Computed values

Compound, Symmetry, System, Theory, Remark, Result
monoclinic HfO2, P21/c, "La on Hf's site next to Zr on Hf's site, charge +1, spin 1, about C1 symmetry, nucleus: Hf with 7 O at 2.02 to 2.45 Å, 5.06 Å from the atom with the most spin", DD-PBE0 on HSE06 geometries, -, net spin on the atom (in its Voronoi cell) -0.013 electrons
4H-SiC, No. 186, "C–P defect pair (C_Si–P_Si), 4H polytype, charge 0, spin 1/2, on the quasi-cubic site of Si and the quasi-cubic site of Si, about C1 symmetry, nucleus: Si with 4 C at 1.88 to 1.90 Å, 2.67 Å from the atom with the most spin", PBEsol on HSE06 geometries, this charge is never the stable one, net spin on the atom (in its Voronoi cell) 0.034 electrons
diamond cubic Si, Fd-3m, "Bi on Si's site next to S on Si's site, charge 0, spin 1/2, about Cs symmetry, nucleus: Si with 4 Si at 2.36 to 2.37 Å, 5.85 Å from the atom with the most spin, mean of 2 alike", DFT-HSE06, probably depends on the cell's size, net spin on the atom (in its Voronoi cell) 0.009 electrons; net s spin on the atom (in its PAW sphere) 0.002 electrons; net p spin on the atom (in its PAW sphere) 0.002 electrons